DFT results

r2SCAN+rVV10 run on InGaZnO4 with an amorphous structure, reaction In-O + HBr → In-Br + H-O of one molecule with one In-O bond, at a representative 2.2 Å In–O bond, with the attacked In coordinated by 5 O, and the leaving O by 2 Zn and 2 In at 103°, 104° and 105° to that bond (remark: this method missed its lab check on reaction energies; a learned potential made the glass; other bonds change too; the search is unsure in glasses with a metal; the molecule falls apart with no barrier) finished: Gibbs free energy of reaction at 25 °C with each gas at 1 bar = 1.95 eV, Gibbs free energy of reaction at 400 °C with each gas at 1 bar = 2.57 eV, Gibbs free energy of reaction at 900 °C with each gas at 1 bar = 3.37 eV